Calculated properties

Q: What does r2SCAN+rVV10 give for the ligand transfer O* + TiF4 → O-TiF3* + F*, which hands F to a top Si atom (originally bonded to 4 O) on a-SiO2 with 1.4 free OH/nm² (cell area 1.45 nm²) (remark: not checked against measurements; a higher saddle may lie on the way; one patch of a glass that a learned potential made; the barrier may be largely the molecule's release from another site; the site is in a strained three-membered ring; the surface is metastable, as it has a lower form)?
A: The E(TS) − E(adsorbed state) is 0.64 eV, the energy of the TS referenced to the separated reactants is -0.34 eV and the backward reaction barrier is 1.72 eV.

Task: estimate the r2SCAN+rVV10 result for the reaction SiH2I2 → SiH2I* + I* (opening one of the surface's Si-Si bonds) on Si(100)-(2×1) with two H per dimer, one on each dimer atom (supercell area of 1.18 nm²) (remark: this method missed its lab check on barriers).
Answer: surface reaction barrier starting from the adsorbed state 1.89 eV and transition-state energy referenced to the reactants at infinite separation 1.53 eV